First-principles data

Within PBEsol ΔSCF on r²SCAN+rVV10 geometries, a C atom (in C4H12HfN2; bonded to 3 H and N; C-N 1.46 Å) of the adsorbed product of the step Hf(NMe2)3* → Hf(NMe2)2* + NMe2* (earlier: Hf(NMe2)4 dissociates at its bond to NMe2) on unfunctionalized (10-10) face of ZnO in the wurtzite structure (coverage 0.75 per nm²) (remark: its lab check passed, but had no case like this; the product may have lower forms) is found to have a core-level C 1s binding energy (from the vacuum level of the adsorbate-free surface, calibrated to one measured line) of 291.04 eV.